First-principles data

1. AlB2-type magnesium diboride: PBEsol (remark: doubtful) room-temperature resistivity 6 μΩ·cm [observed: resistivity 8 μΩ cm (AlB2 type, 273 K)]
2. Nb₄Si₂CN [P-3m1], in the Nb₄Al₂CN lattice: PBEsol room-temperature resistivity 39 μΩ·cm